Simulation summary

Compound; Case; Method; Remark; Result
a-HfO₂ slab with 6.7 surface OH per nm²; "reaction O-[C3H9Si]* + Hf(OiPr)4 → O-Hf(OiPr)3* + [C3H9Si]OiPr (Hf(OiPr)4 = tetraisopropoxohafnium) at a full inhibitor layer of (dimethylamino)trimethylsilane (bound by SiMe3(NMe2) + H* → SiC3H9* + C2H7N; 2.5 per nm²), less one molecule per cell,, in-plane cell area 1.19 nm²"; optB88-vdW//r²SCAN+rVV10; "not checked against measurements; one patch of a glass that a learned potential made"; "energy change of reaction from isolated reactants to adsorbed products -2.20 eV; ΔEr for non-interacting reactants going to non-interacting products -1.27 eV"
clean TiN(100) surface; "tricarbonyl(trimethylenemethane)ruthenium adsorbed on a full inhibitor layer of pentanenitrile (bound by BuCN → C5H8N* + ½ H2; 2.8 per nm²), in-plane cell area 1.78 nm²"; rev-vdW-DF2//r²SCAN+rVV10; "not checked against measurements; its electronic state is in doubt"; molecular ΔE_ads (negative for binding) -0.68 eV
pristine Ru(0001); "reaction [C8H17S]* + Ru(EtCp)2 → EtCp* + [C8H17S]Ru(EtCp) (Ru(EtCp)2 = bis(ethylcyclopentadienyl)ruthenium) at a full inhibitor layer of 1-octanethiol (bound by OctSH → C8H17S* + ½ H2; 5.7 per nm²), 10 Pa gas pressure, 1.57 nm² cell"; transition-state theory on optB88-vdW//r²SCAN+rVV10; "not checked against measurements; an inhibitor lifts off the surface, over an unknown barrier; from a constrained structure, not a true saddle; with estimated vibrations"; "Arrhenius activation energy for reaction from the adsorbed state (250 °C) 7.88 eV; base-10 logarithm of the unimolecular rate constant from the adsorbed state in s⁻¹ at 250 °C -63.1; log10 of the reaction probability at 250 °C -76.5"
methylated amorphous SiO₂ with 2.8 Si-CH₃/nm² and 1.4 OH/nm² (model of SiOCH); "reaction CCTBA → Co2(CO)5(C6H10)* + CO (CCTBA = dicobalt hexacarbonyl tert-butylacetylene) at a full inhibitor layer of (dimethylamino)trimethylsilane (bound by SiMe3(NMe2) + H* → SiC3H9* + C2H7N; 0.7 per nm²), 10 Pa gas pressure, 1.45 nm² cell"; transition-state theory on rev-vdW-DF2//r²SCAN+rVV10; "not checked against measurements; its electronic state is in doubt; one patch of a glass that a learned potential made; the slab may have a lower form; with estimated vibrations"; common logarithm of the rate coefficient for the reverse process (per second) at 250 °C 7.4